{"formula": "GdBi", "sg": "Fm-3m", "xc": "HSE06", "calculated band-gap energy [eV]": 0.00}
{"formula": "IrCuZnGa", "sg": "I-4m2", "case": "(100) surface, 5.7 Å film", "xc": "HSE06", "calculated band-gap energy [eV]": 0.00}
{"formula": "Mg3Sc2Ru", "sg": "P4/mmm", "xc": "r2SCAN", "DOS within ~0.4 eV of EF [states/eV per atom]": 0.419}
{"formula": "RuNiCu4Al6", "sg": "P4mm", "case": "neutral aluminum vacancy (site 6 of 6), supercell size: 48 atoms", "xc": "r2SCAN", "DOS within ~0.4 eV of EF [states/eV per atom]": 0.282}
{"formula": "Sc4IrCu2In", "sg": "R-3m", "case": "(11-20) facet, 7.0 Å thick", "xc": "PET-OMat-S (machine-learned potential)", "surface energy per unit area [J/m2]": 1.16}
{"formula": "Pd8Ga2Ge", "sg": "Immm", "case": "(001) facet, 11.4 Å thick", "xc": "HSE06", "DOS within ~0.2 eV of EF [states/eV per atom]": 0.296}
{"formula": "W2MoSe2Te4", "sg": "P-6m2", "case": "neutral Se-on-Te antisite (site 1 of 2), 36-atom cell", "xc": "r2SCAN+rVV10", "average outward movement of the atoms coordinating the defect site [angstrom]": -0.048, "largest displacement magnitude among host-lattice atoms [angstrom]": 0.048}
{"formula": "SrGeV2O8", "sg": "C2/m", "case": "(100) surface, 4.2 Å film", "xc": "HSE06", "calculated lowest direct band-gap energy E_dir [eV]": 2.586}
{"formula": "PdAu3Ag5Sn3", "sg": "P3m1", "case": "copper incorporated on the palladium sublattice, sublattice concentration 1/4", "xc": "PBEsol", "DOS within ~0.4 eV of EF [states/eV per atom]": 0.336}
{"formula": "Sc2ZnAl3", "sg": "R-3m", "case": "hafnium incorporated on the scandium sublattice, sublattice concentration 1/8", "xc": "r2SCAN", "DOS within ~0.4 eV of EF [states/eV per atom]": 0.609}
{"formula": "VMoRu", "sg": "P4/nmm", "case": "(100) facet, 4.5 Å thick", "xc": "r2SCAN+D3(BJ)", "remark": "doubtful", "surface energy per unit area [J/m2]": 3.64}
{"formula": "B2NP", "sg": "P-4m2", "case": "(100) surface, 10.1 Å film", "xc": "HISS", "calculated lowest direct band-gap energy E_dir [eV]": 1.939}
{"formula": "BaRhPd2Ga4", "sg": "R-3m", "xc": "r2SCAN", "DOS within ~0.4 eV of EF [states/eV per atom]": 0.407}
{"formula": "VPt", "sg": "P4/mmm", "case": "(101) facet, 6.6 Å thick", "xc": "LDA", "DOS within ~0.2 eV of EF [states/eV per atom]": 1.087}
{"formula": "SrTcO3", "sg": "Imma", "case": "neutral strontium vacancy, supercell size: 30 atoms", "xc": "OFR2", "DOS within ~0.4 eV of EF [states/eV per atom]": 0.617}
{"formula": "Al5GaSi6P6", "sg": "Cm", "xc": "PET-OMat-S (machine-learned potential)", "formation energy per atom [eV per atom]": -0.36}
{"formula": "Pd7Ag", "sg": "Fm-3m", "case": "neutral palladium vacancy (next to 2 Ag and 10 Pd), 32-atom supercell, Ag-rich conditions", "xc": "PET-OMat-S (machine-learned potential)", "E_form [eV]": 1.14}
{"formula": "InSn", "sg": "Pmmn", "xc": "PBEsol", "remark": "doubtful: the k-mesh, or the interpolation on it, may be too coarse", "unit-cell edge length a [angstrom]": 3.482, "lattice parameter b [angstrom]": 4.454, "cell parameter along the c axis [angstrom]": 6.713}
{"formula": "BaAu3Si", "sg": "P21/m", "case": "Sn substituting for Si, 1 in 6", "xc": "r2SCAN+SOC", "DOS within ~0.4 eV of EF [states/eV per atom]": 0.356}
{"formula": "Ag7Sn", "sg": "Immm", "xc": "PBEsol", "atomic volume [A^3/atom]": 17.3}
{"formula": "Zn2OSe", "sg": "I-42d", "xc": "sX-LDA", "calculated largest energy gap near the Fermi level [eV]": 1.645, "calculated occupied-unoccupied gap [eV]": 1.645}
{"formula": "Y3Mn2Ge7", "sg": "P2/m", "case": "neutral yttrium on the manganese site, supercell size: 24 atoms", "xc": "HSE06", "DOS within ~0.4 eV of EF [states/eV per atom]": 0.343, "DOS spin polarization near EF [%]": -7.43, "net spin magnetisation per cell [μB]": 6.834, "maximum atom-resolved spin moment [μB]": 3.384}
{"formula": "CdHg3ZnTe5", "sg": "R3m", "case": "Se substituting for Te (site 4 of 5), 1 in 20", "xc": "r2SCAN", "unit-cell edge length a [angstrom]": 4.566, "cell parameter along the c axis [angstrom]": 56.05, "⟨d⟩ from the doped site to its 4 NNs [angstrom]": 2.632, "relative change in volume per atom [%]": -0.930}
{"formula": "WMo2VTe8", "sg": "P-6m2", "case": "neutral molybdenum self-interstitial, supercell size: 36 atoms", "xc": "r2SCAN+rVV10", "remark": "doubtful: the moment doesn't fit the electron count, so bands are partly filled on this k-mesh", "net spin magnetisation per cell [μB]": 0.625, "maximum atom-resolved spin moment [μB]": 0.261}
{"formula": "Pd3Nb6S16Br2", "sg": "P1", "case": "long dopant–dopant distance", "xc": "OFR2", "DOS within ~0.4 eV of EF [states/eV per atom]": 0.226}
{"formula": "K2CdGeO4", "sg": "I-4", "case": "(100) facet, 14.7 Å thick", "xc": "r2SCAN", "calculated lowest direct band-gap energy E_dir [eV]": 2.608}
{"formula": "Ca3PbAg4Bi4", "sg": "Cm", "xc": "MACE-MPA-0 (machine-learned potential)", "formation energy per atom [eV per atom]": -0.41}
{"formula": "YAgSe2", "sg": "P2/m", "xc": "PBEsol", "one-third of the trace of the high-frequency dielectric tensor": 8.639, "orientationally averaged refractive index in the long-wavelength limit": 2.939}
{"formula": "Rb2NbVO2I8", "sg": "P-1", "xc": "CHGNet 0.3.0 (machine-learned potential)", "remark": "doubtful: it includes the strain energy of another functional's geometry", "mixing enthalpy with respect to C2/m RbVOI4 and C2/m RbNbOI4 [meV per atom]": -14.43}
{"formula": "ordered In0.625Ga0.375Te0.5Se0.5", "sg": "Cm", "case": "isolated sheet, 2L", "xc": "r2SCAN+D3(BJ)", "remark": "doubtful", "ionisation energy [eV]": 5.27}
{"formula": "BaMgPF", "sg": "P4/nmm", "case": "(100) facet, 8.6 Å thick", "xc": "PET-MAD-S 1.6 (machine-learned potential)", "surface energy per unit area [J/m2]": 0.87}
{"formula": "TiPd2", "sg": "I4/mmm", "case": "(001) facet, 8.6 Å thick", "xc": "r2SCAN+SOC", "DOS within ~0.2 eV of EF [states/eV per atom]": 0.900}